First-principles data

We ran DFT-PBEsol on OS7Sn4 (space group R3m) and found that its formation enthalpy is -0.55 eV/atom.

We ran OFR2 on GeIrSe (space group P21) (remark: doubtful: it includes the strain energy of another functional's geometry) and found that its formation enthalpy is -0.46 eV/atom.

When BeSe4Zn3 (space group R3m) is calculated with DFT-HSE06, the formation enthalpy is -0.85 eV/atom.

When As2Ga5PSb2 (space group Cm) is calculated with DFT-r2SCAN, the formation enthalpy is -0.34 eV/atom.